DFT results

Calculations on a Cl atom (in AlCl2; bonded to Al; accepting an H bond from N; one of 2 alike) of the adsorbed product of the step N-H* + AlCl3 → N-AlCl2* + HCl on fully NH-covered TiN(111), with NH on the N sites that continue the bulk lattice (at a coverage of 1.08/nm²) with PBEsol ΔSCF on r2SCAN+rVV10 geometries (remark: its lab check passed, but had no case like this; an idealized termination; the product may have lower forms) yield a core-level Cl 2p3/2 binding energy (from the Fermi level, calibrated to one measured line) of 199.16 eV.
With r2SCAN ΔSCF on r2SCAN+rVV10 geometries, we obtain for a Cl atom (bonded to B; one of 2 alike) of intact adsorbed BCl3 on Si3N4(0001) (β phase, OH: 6.0 nm⁻², NH: 6.0 nm⁻²) (at a coverage of 0.67/nm²) (remark: its lab check passed, but had no case like this; the surface is metastable, as it has a lower form; a bond of the surface opens) a core-level Cl 2p3/2 binding energy (from the vacuum level of the adsorbate-free surface, calibrated to one measured line) of 204.15 eV.
With r2SCAN ΔSCF on r2SCAN+rVV10 geometries, we obtain for a Cl atom (bonded to Ta, and to 2 W of the surface; one of 2 alike) of intact adsorbed TaCl5 on clean W(110) surface (at a coverage of 0.88/nm²) (remark: its lab check passed, but had no case like this; partly dissociated, with a bond stretched by over 18%; at best metastable, as a reacted form is lower) a core-level Cl 2p3/2 binding energy (from the Fermi level, calibrated to one measured line) of 199.12 eV.
Calculations on a Cl atom (in a molecule with no bond to the surface; bonded to W; one of 6 alike) of intact adsorbed WCl6 on a-SiO2 functionalized with OH at 4.1 groups/nm² (at a coverage of 0.69/nm²) with HSE06 ΔSCF on r2SCAN+rVV10 geometries (remark: its lab check passed, but had no case like this; one small patch, and a learned potential made the glass; the surface is metastable, as it has a lower form; less sure, as electrons probably drifted into a level that the hole pulls down) yield a core-level Cl 2p3/2 binding energy (from the vacuum level of the adsorbate-free surface, calibrated to one measured line) of 205.34 eV.
Calculations on a Cl atom (bonded to Ta, and to Zr of the surface) of intact adsorbed TaCl5 on OH-terminated m-ZrO2(-111) (4.5 bridging OH nm⁻²) (at a coverage of 0.75/nm²) with r2SCAN ΔSCF on r2SCAN+rVV10 geometries (remark: its lab check passed, but had no case like this; a bond of the surface opens) yield a core-level Cl 2p3/2 binding energy (from the vacuum level of the adsorbate-free surface, calibrated to one measured line) of 203.41 eV.
With r2SCAN ΔSCF on r2SCAN+rVV10 geometries, we obtain for a Cl atom (bonded to Al; Cl-Al 2.12 Å; one of 2 alike) of intact adsorbed AlCl3 on fluorine-passivated Si(100)-2×1 surface with a single F on every dimer atom (at a coverage of 0.85/nm²) (remark: its lab check passed, but had no case like this; at best metastable, as a reacted form is lower) a core-level Cl 2p3/2 binding energy (from the vacuum level of the adsorbate-free surface, calibrated to one measured line) of 204.95 eV.
With r2SCAN ΔSCF on r2SCAN+rVV10 geometries, we obtain for a Cl atom (in Cl3Si; bonded to Si; one of 3 alike) of reacted SiCl4 (split into Cl3Si (on O) and Cl (on Hf)) on amorphous HfO2 with 6.7 F per nm² (coverage 0.84 per nm²) (remark: its lab check passed, but had no case like this; one small patch, and a learned potential made the glass; the surface is metastable, as it has a lower form; other products may be lower) a core-level Cl 2p3/2 binding energy (from the vacuum level of the adsorbate-free surface, calibrated to one measured line) of 205.64 eV.
Calculations on a Cl atom (bonded to Ga of the surface) of reacted Cl2 (split into Cl (on N) and Cl (on Ga)) on bare GaN(10-10) (coverage 1.01 per nm²) with PBEsol ΔSCF on r2SCAN+rVV10 geometries (remark: its lab check passed, but had no case like this; other products may be lower) yield a core-level Cl 2p3/2 binding energy (from the vacuum level of the adsorbate-free surface, calibrated to one measured line) of 203.46 eV.
With r2SCAN ΔSCF on r2SCAN+rVV10 geometries, we obtain for a Cl atom (bonded to 3 Co of the surface; one of 2 alike) of the adsorbed product of the step SiH2Cl* → SiH2* + Cl* (earlier: SiH2Cl2 dissociates at its bond to Cl) on clean Co(0001) surface (at a coverage of 1.19/nm²) (remark: its lab check passed, but had no case like this; the product may have lower forms) a core-level Cl 2p3/2 binding energy (from the Fermi level, calibrated to one measured line) of 198.64 eV.
With r2SCAN ΔSCF on r2SCAN+rVV10 geometries, we obtain for a Cl atom (bonded to W) of intact adsorbed WOCl4 on bare Mo(110) (coverage 0.89 per nm²) (remark: its lab check passed, but had no case like this; partly dissociated, with a bond stretched by over 18%; at best metastable, as a reacted form is lower; a charge-transfer final state, so the main line may lie higher) a core-level Cl 2p3/2 binding energy (from the Fermi level, calibrated to one measured line) of 197.73 eV.
Calculations on a Cl atom (bonded to Al of the surface) of reacted BCl3 (split into BCl2 (on O) and Cl (on Al)) on hydroxylated (0001)-oriented α-Al2O3 slab with 5.1 singly coordinated and 5.1 bridging OH groups per nm² (at a coverage of 0.73/nm²) with HSE06 ΔSCF on r2SCAN+rVV10 geometries (remark: its lab check passed, but had no case like this; other products may be lower) yield a core-level Cl 2p3/2 binding energy (from the vacuum level of the adsorbate-free surface, calibrated to one measured line) of 204.51 eV.
With r2SCAN ΔSCF on r2SCAN+rVV10 geometries, we obtain for a Cl atom (bonded to 3 Cu of the surface) of reacted WO2Cl2 (split into ClO2W (on Cu) and Cl (on Cu)) on bare Cu(111) (coverage 1.14 per nm²) (remark: its lab check passed, but had no case like this; other products may be lower) a core-level Cl 2p3/2 binding energy (from the Fermi level, calibrated to one measured line) of 198.29 eV.
Calculations on a Cl atom (in Cl3Ti; bonded to Ti, and to Ir of the surface; one of 2 alike) of the adsorbed product of the step TiCl4 → TiCl3* + Cl* on bare Ir(111) (coverage 0.98 per nm²) with PBEsol ΔSCF on r2SCAN+rVV10 geometries (remark: its lab check passed, but had no case like this; the product may have lower forms) yield a core-level Cl 2p3/2 binding energy (from the Fermi level, calibrated to one measured line) of 198.65 eV.
With PBEsol ΔSCF on r2SCAN+rVV10 geometries, we obtain for a Cl atom (bonded to Cl) of intact adsorbed Cl2 on clean (101)-oriented anatase-type TiO2 surface (at a coverage of 0.86/nm²) (remark: its lab check passed, but had no case like this; less sure, as electrons probably drifted into a level that the hole pulls down) a core-level Cl 2p3/2 binding energy (from the vacuum level of the adsorbate-free surface, calibrated to one measured line) of 206.35 eV.